non-crystalline Ga-Zn oxide of metal composition Ga:Zn = 1:5, O atom (bonded to 4 Zn; 3.04 Å from the defect) at interstitial H (charge -1; as H on metal; nearest metals Zn at 1.7 Å, Zn at 1.7 Å, Zn at 2.2 Å, Zn at 2.8 Å and Zn at 3.4 Å) by DFT-r2SCAN (remark: not checked against measurements; a learned potential made the glass; usually not the lowest form at this charge; without the cell's charged background, about 0.2 eV higher per unit of positive charge; with the core hole its sign may differ) => initial-state O 1s binding-energy shift (relative to its element's mean in the defect-free film) -0.44 eV, initial-state O 1s binding-energy shift (relative to the same atom without the defect) 0.13 eV